First-principles data

[HISS] Mg2LiNi (P4/mmm): computed E_gap = 0.00 eV
[HSE06] CdZn2SeTe2 (P2), [010] axis strained uniaxially by +1.2%: computed minimum vertical band gap = 1.176 eV, energy relative to the unstrained structure = 0.761 meV/atom, axial stress under uniaxial loading (tensile positive) = 0.788 GPa
[r2SCAN] Li2LaBiSe4 (P2/m): volume per atom = 25.2 Å³/atom
[r²SCAN+rVV10] ordered Mg0.6Hg0.4Se (R3m): computed E_gap = 0.84 eV
[PBEsol] Pb2CrO4 (I4/mmm): density of states N(E) averaged over approximately E_F ± 0.2 eV = 0.398 states/eV per atom, spin polarisation in the vicinity of the Fermi level = 97.26 %, largest local magnetic moment (spin contribution) = 1.716 Bohr magnetons
[r2SCAN] MgLa4Ga (P4/mmm): ħω_p (directional average) = 3.620 eV, Drude plasma frequency for light polarized in the basal plane = 4.176 eV, Drude ħω_p (c-axis component) = 2.104 eV, (ρλ)_avg over directions = 13.71 10⁻¹⁶ Ω m², resistivity–mean free path product in the basal plane = 10.60 10⁻¹⁶ Ω m², c-axis resistivity–mean free path product = 33.16 10⁻¹⁶ Ω m²
[HSE06] Pb3Si5 (R3m): enthalpy of formation = 0.41 eV/atom
[optB88-vdW] RuIrPbO6 (P312), at 8 gigapascals: magnetic moment = 0.07 Bohr magnetons per atom
[r2SCAN] WAs2 (P-6m2): computed E_gap = 0.00 eV
[PBEsol] TaMoIr2 (Cmmm): volume per atom = 15.1 Å³/atom
[PET-OMat-S (machine-learned potential)] wolframite-type NiMoO4 (P2/c), +1.2% uniaxial strain along [100] (remark: not the ground state): lowest ω_opt(Γ) (< 0 if imaginary) = 109.4 cm^-1
[LC-ωPBE] ZnS (P3m1), +1.8% shear strain between [0001] and [1-100]: computed minimum vertical band gap = 8.369 eV [measured: unstrained ZnS (sphalerite, F-43m): band gap = 3.54 eV (298 K)]
[PBEsol] aluminum vanadate (AlVO4) (F-43m), (001)-plane biaxial strain: +1% (remark: without LO-TO splitting): highest Γ-point phonon frequency = 1009 cm^-1
[PBEsol+DMFT] TiNbCN (P4/mmm): max. long-lived d moment (PM state) = 0.096 Bohr magnetons, maximum short-time (τ = 0) d-shell moment = 1.627 Bohr magnetons, quasiparticle mass enhancement = 1.129
[r2SCAN] CrB-type calcium monosilicide, [100] axis strained uniaxially by -3%: lowest ω_opt(Γ) (< 0 if imaginary) = 162.7 cm^-1, λ_e-ph = 0.236, 300 K electron mean free path = 10.70 nm
[PET-OMat-S (machine-learned potential)] Ga2Al5As5Bi2 (R3m): K_0 = 54 GPa